{"compound": "ilmenite NaBiO3", "space_group": "R-3", "system": "+3.6% shear strain between [11-20] and [1-100]", "method": "PET-OMat-S (machine-learned potential)", "elastic strain energy [meV per atom]": 2.221, "shear stress τ [GPa]": 1.295}
{"compound": "NaYbS2", "space_group": "R-3m", "system": "-1% [0001] uniaxial strain", "method": "LAK", "remark": "4f levels left out", "elastic strain energy [meV per atom]": 0.429, "uniaxial stress σ (positive in tension) [GPa]": -0.676}
{"compound": "Cs2SnI6", "space_group": "Fm-3m", "system": "-1% uniaxial strain along [001]", "method": "PBE+D3(BJ)", "elastic strain energy [meV per atom]": 0.079, "uniaxial stress σ (positive in tension) [GPa]": -0.070}
{"compound": "ordered Sn0.25Ge0.75", "space_group": "P3m1", "system": "+1.5% [1-100]/[11-20] shear strain", "method": "PET-MAD-S 1.6 (machine-learned potential)", "elastic strain energy [meV per atom]": 0.475, "shear stress τ [GPa]": 0.414}
{"compound": "Y2CoAgBi2", "space_group": "R3m", "system": "biaxially strained by +2% in the (0001) plane", "method": "DFT (PBEsol)", "elastic strain energy [meV per atom]": 7.979, "mean biaxial stress (tension positive) [GPa]": 2.691}
{"compound": "low kalsilite (KAlSiO4)", "system": "biaxially strained by -3% in the (11-20) plane", "method": "PET-OMAD-S (machine-learned potential)", "elastic strain energy [meV per atom]": 12.89, "mean biaxial stress (tension positive) [GPa]": -4.794}
{"compound": "ordered Hf0.5Ti0.5Se2", "system": "nanosheet, isotropic in-plane strain of +2.25%", "method": "DFT (PBE)", "elastic strain energy [meV per atom]": 7.789, "average in-plane stress σ_2D (+ tensile, − compressive) [N/m]": 1.557}
{"compound": "h-boron nitride", "system": "-3% biaxial (0001) strain at constant perpendicular cell length", "method": "rev-vdW-DF2", "elastic strain energy [meV per atom]": 58.97, "mean biaxial stress (tension positive) [GPa]": -37.34}
{"compound": "InGaO3", "space_group": "Cm", "system": "biaxially strained by +3% in the (100) plane", "method": "DFT (PBE)", "elastic strain energy [meV per atom]": 10.65, "mean biaxial stress (tension positive) [GPa]": 4.298}
{"compound": "ordered Sn0.5GeSi1.5N4", "space_group": "C2", "system": "biaxially strained by -2% in the (001) plane", "method": "SevenNet-l3i5 (machine-learned potential)", "elastic strain energy [meV per atom]": 11.61, "mean biaxial stress (tension positive) [GPa]": -8.373}
{"compound": "lithium bismuthate", "space_group": "R-3c", "system": "biaxially strained by +2% in the (0001) plane", "method": "MACE-MPA-0 (machine-learned potential)", "elastic strain energy [meV per atom]": 5.731, "mean biaxial stress (tension positive) [GPa]": 3.593}
{"compound": "CuPt-ordered InGaAs2", "space_group": "R3m", "system": "-1.5% biaxial strain in the (0001) plane, other dimensions held", "method": "DFT (PBEsol)", "elastic strain energy [meV per atom]": 6.062, "mean biaxial stress (tension positive) [GPa]": -2.434}
{"compound": "magnesium germanium nitride", "space_group": "P3m1", "system": "biaxially strained by +0.5% in the (0001) plane", "method": "DFT (PBE)", "elastic strain energy [meV per atom]": 0.414, "mean biaxial stress (tension positive) [GPa]": 1.446}
{"compound": "ZrSnS2Se2", "space_group": "P3m1", "system": "-2% uniaxial strain along [1-100]", "method": "PBE+D3(BJ)", "elastic strain energy [meV per atom]": 3.397, "uniaxial stress σ (positive in tension) [GPa]": -2.281}
{"compound": "Fe3PtNi2", "space_group": "C2/m", "system": "biaxially strained by +2% in the (001) plane", "method": "PET-OMat-S (machine-learned potential)", "elastic strain energy [meV per atom]": 7.874, "mean biaxial stress (tension positive) [GPa]": 5.064}
{"compound": "ordered PbS0.4Se0.6", "space_group": "R-3m", "system": "+1.5% [11-20] uniaxial strain", "method": "PET-OMat-S (machine-learned potential)", "elastic strain energy [meV per atom]": 0.889, "uniaxial stress σ (positive in tension) [GPa]": 0.682}
{"compound": "vacancy-ordered double perovskite cesium hexachlorostannate(IV)", "space_group": "Fm-3m", "system": "under uniaxial strain of +2.4% in the [001] direction, other dimensions fixed", "method": "DFT (PBEsol)", "elastic strain energy [meV per atom]": 0.620, "uniaxial stress σ (positive in tension) [GPa]": 0.386}
{"compound": "GaAl5N6", "space_group": "P31m", "system": "+2% biaxial (11-20) strain at constant perpendicular cell length", "method": "DFT (PBE)", "elastic strain energy [meV per atom]": 11.77, "mean biaxial stress (tension positive) [GPa]": 8.482}
{"compound": "barium hypomanganate", "space_group": "R-3m", "system": "+0.5% [0001] uniaxial strain", "method": "SevenNet-l3i5 (machine-learned potential)", "elastic strain energy [meV per atom]": 0.102, "uniaxial stress σ (positive in tension) [GPa]": 0.423}
{"compound": "Sr2HfSnO6", "space_group": "I4/m", "system": "biaxially strained by -1% in the (001) plane", "method": "DFT (PBEsol)", "elastic strain energy [meV per atom]": 2.736, "mean biaxial stress (tension positive) [GPa]": -3.098}
{"compound": "Sb3N5", "space_group": "Cmcm", "system": "-1.2% [001] uniaxial strain", "method": "PET-OMat-S (machine-learned potential)", "elastic strain energy [meV per atom]": 1.583, "uniaxial stress σ (positive in tension) [GPa]": -3.030}
{"compound": "Pb2GeSi5", "space_group": "Cm", "system": "-3% uniaxial strain along [010]", "method": "PET-OMAD-S (machine-learned potential)", "elastic strain energy [meV per atom]": 5.315, "uniaxial stress σ (positive in tension) [GPa]": -2.411}
{"compound": "Na2HgO2", "space_group": "I4/mmm", "system": "+1.2% [100]/[001] shear strain", "method": "PET-OMat-S (machine-learned potential)", "elastic strain energy [meV per atom]": 0.113, "shear stress τ [GPa]": 0.166}
{"compound": "In3Sb2As", "space_group": "P3m1", "system": "+1.5% [0001]/[11-20] shear strain", "method": "DFT (PBE)", "elastic strain energy [meV per atom]": 0.434, "shear stress τ [GPa]": 0.269}